Calculated properties

According to optB88-vdW//rev-vdW-DF2, Rh(Me-amd)(CO)2 adsorbed on Rh(111) precovered with 10.2 O per nm² (1.57 nm² cell, Me-amd: N,N'-dimethylacetamidinate) (remark: the same calculation in rev-vdW-DF2 missed its lab check on clean surfaces) has an adsorbate binding energy (negative = attractive) of -1.95 eV.
According to HSE06-D3//r²SCAN+rVV10, MeOH adsorbed on bare Ge(111), with adatoms and rest atoms (2×2) (non-dissociative adsorption, θ = 0.60 nm⁻²) (remark: the same calculation in r2SCAN+rVV10 missed its lab check) has an electronic adsorption energy ΔE_ads, exothermic negative of -0.42 eV.
At the RPBE-D3//r²SCAN+rVV10 level, SiH3(NMe2) adsorbed on bare amorphous HfO2 (non-dissociative adsorption, θ = 0.84 nm⁻²) (remark: not checked against measurements; one small patch, and a learned potential made the glass) shows an electronic adsorption energy ΔE_ads, exothermic negative of -1.63 eV.
According to r²SCAN+rVV10//rev-vdW-DF2, (CH₃)₂NNH₂ on PF₃/Mo(110) at a precoverage of 3.6 PF₃/nm² (slab cell with a surface area of 1.12 nm²) (remark: the same calculation in rev-vdW-DF2 missed its lab check on clean surfaces) has an adsorbate binding energy (negative = attractive) of -2.40 eV and a weakening of adsorption relative to the clean surface (positive if weaker) of -0.43 eV.
At the RPBE//rev-vdW-DF2 level, CH₃OH on the Ru(101̄5) surface at a trimethylenemethane precoverage of 2.2 nm⁻² (1.35 nm² cell, tmm: trimethylenemethane) (remark: the same calculation in rev-vdW-DF2 missed its lab check on clean surfaces; the layer rearranges into a lower form than its reference; the layer has a lower arrangement that the search missed; the search may have missed a lower arrangement of the layer) shows an adsorbate binding energy (negative = attractive) of -0.10 eV and a weakening of adsorption relative to the clean surface (positive if weaker) of 0.31 eV.
According to rev-vdW-DF2//r²SCAN+rVV10, MoO₂Cl₂ adsorbed on GaN(101̄0) with one OH on each top Ga and one H on each top N (non-dissociative adsorption, θ = 1.01 nm⁻²) (remark: not checked against measurements) has an electronic adsorption energy ΔE_ads, exothermic negative of -1.34 eV.
According to rev-vdW-DF2//r²SCAN+rVV10, SiH(NMe2)3 adsorbed on bare β-Si3N4(0001) (coverage 0.67 per nm², intact) (remark: not checked against measurements; the surface is metastable, as it has a lower form; at best metastable, as a reacted form is lower in r2SCAN+rVV10) has an electronic adsorption energy ΔE_ads, exothermic negative of -3.08 eV.
According to RPBE//rev-vdW-DF2, Ir(EtCp)(cod) adsorbed on Ir(100) (cod: 1,5-cyclooctadiene) (remark: the same calculation in rev-vdW-DF2 missed its lab check) has an adsorbate binding energy (negative = attractive) of 0.14 eV and a formation energy w.r.t. Ir(s) + CH₄(g) + H₂(g) of 17.82 eV.
At the rev-vdW-DF2//r²SCAN+rVV10 level, Mo(CO)₆ on the 2×1 Si(100) surface, each dimer half NH₂- and half H-terminated, with the NH₂ ends all on one side of the row (non-dissociative adsorption, θ = 0.85 nm⁻²) (remark: not checked against measurements) shows an electronic adsorption energy ΔE_ads, exothermic negative of -0.41 eV.
At the rev-vdW-DF2 level, Co(CH₂CHCH₂)(CO)₃ on Si-terminated CoSi₂(111) with 8.1 H atoms per nm² preadsorbed (slab cell with a surface area of 1.49 nm²) (remark: this method missed its lab check on clean surfaces; the layer has a lower arrangement that the search missed) shows an adsorbate binding energy (negative = attractive) of -1.28 eV.
At the HSE06-D3//r²SCAN+rVV10 level, iPrOH adsorbed on chlorinated rutile TiO2(110), with 2.6 terminal Cl and 2.6 bridging Cl per nm² (coverage 0.87 per nm², intact) (remark: not checked against measurements; depends on the slab's thickness) shows an electronic adsorption energy ΔE_ads, exothermic negative of -1.66 eV.
At the optB88-vdW//rev-vdW-DF2 level, WOCl₄* on Si-terminated tetragonal WSi₂(112) with W* preadsorbed at 18.5 nm⁻² (slab cell with a surface area of 1.24 nm²) (remark: the same calculation in rev-vdW-DF2 missed its lab check on clean surfaces; an adsorbed state may be short-lived; it may split as it lands; the layer is metastable) shows an adsorbate binding energy (negative = attractive) of -7.20 eV.
At the r²SCAN+rVV10//rev-vdW-DF2 level, H₂* on CsCl-structured RuSi(110), Ru/Si-terminated, precovered with 6.2 P nm⁻² (slab cell with a surface area of 0.97 nm²) (remark: the same calculation in rev-vdW-DF2 missed its lab check on clean surfaces) shows an adsorbate binding energy (negative = attractive) of -0.09 eV.
According to r²SCAN+rVV10//rev-vdW-DF2, RuCl₂(CO)₃ on Al-terminated RuAl(100) with 3.7 Cl atoms per nm² preadsorbed (slab cell with a surface area of 1.07 nm²) (remark: the same calculation in rev-vdW-DF2 missed its lab check on clean surfaces; the search may have missed a lower arrangement of the layer) has an adsorbate binding energy (negative = attractive) of -4.33 eV.
According to rev-vdW-DF2, SiHCl₃* on Si-terminated C54-TiSi₂(111) precovered by Br* at 8.8 nm⁻² (slab cell with a surface area of 1.36 nm²) (remark: this method missed its lab check on clean surfaces; the surface itself rearranges; the layer has a lower arrangement that the search missed; the search may have missed a lower arrangement of the layer; may include a further rebuilding of the surface; the layer is metastable) has an adsorbate binding energy (negative = attractive) of -0.37 eV.
According to r²SCAN+rVV10//rev-vdW-DF2, atomically adsorbed bromine on C-covered Al₃Ta(110) (Al-terminated, initial C coverage 8.6 per nm²) (slab cell with a surface area of 1.4 nm²) (remark: the same calculation in rev-vdW-DF2 missed its lab check on clean surfaces; the surface itself rearranges; the layer rearranges into a lower form than its reference; the layer has a lower arrangement that the search missed; may include a further rebuilding of the surface) has an adsorbate binding energy (negative = attractive) of -4.15 eV.